Computed values

gaseous MoCl(CO)4⁺, singlet, cation of: tetracarbonylchloromolybdenum; PBE0-D3(BJ)//ωB97X-D3(BJ) (remark: a ground state's spin is unsure); singlet–triplet electronic energy gap (E_T − E_S): 0.22 eV
gaseous HfCl2, name: hafnium dichloride; ωB97M-V//ωB97X-D3(BJ); singlet–triplet electronic energy gap (E_T − E_S): 0.58 eV
gaseous Fe(chd)(CO)2, name: dicarbonyl(1,3-cyclohexadiene)iron; r2SCAN-D4//ωB97X-D3(BJ) (remark: the triplet is spin-contaminated, so the true gap may differ much; a ground state's spin is unsure); singlet–triplet electronic energy gap (E_T − E_S): 0.29 eV
gaseous RhClBr2, name: dibromochlororhodium; ωB97M-V//ωB97X-D3(BJ) (remark: a ground state's spin is unsure); singlet–triplet electronic energy gap (E_T − E_S): 0.09 eV; electronic energy of the quintet relative to the singlet: 0.40 eV